Computed values

With PBEsol ΔSCF on HSE06 geometries, we obtain for a Zn atom (bonded to 2 O at 1.96 to 2.09 Å and 1 Ga at 2.38 Å; 1.7 Å from the defect's centre; 0.1 Å into the amorphous Al2O3 from the interface) at an O vacancy (charge 0; 1.0 Å into the amorphous InGaZn4O7 from the interface) in a stack of a-Al$_2$O$_3$-coated a-InGaZn$_4$O$_7$ (remark: atoms' shifts narrowly missed their lab check; one small model of the interface; includes a wider rearrangement of the stack; atoms move off their sites) a core-level Zn 2p binding-energy shift (relative to the same atom without the defect) of 0.27 eV, an initial-state part of the Zn 2p shift (relative to the same atom without the defect) of 0.83 eV and a final-state (screening) part of the Zn 2p shift (relative to the same atom without the defect) of -0.56 eV.
With r2SCAN ΔSCF, we obtain for a complex of Cl incorporated on the O sublattice and Cl incorporated on the O sublattice in cuprite (copper(I) oxide) (charge 0, atom: Cu with 1 O at 2.03 Å, 1 Cl at 2.22 Å and 4 Cu at 2.41 to 2.49 Å, part of the defect) (remark: such values missed their lab check, which had only other elements) a core-level Cu 2p binding-energy shift (relative to the perfect crystal) of 0.10 eV, an initial-state part of the Cu 2p shift (relative to the perfect crystal) of 0.07 eV and a final-state (screening) part of the Cu 2p shift (relative to the perfect crystal) of 0.03 eV.